First-principles data

1. Mg$_{7}$Ge$_{7}$C$_{2}$N$_{12}$ [P$\bar{1}$], mid pair: PBEsol shortest C···C pair distance d$_{min}$ 3.278 Å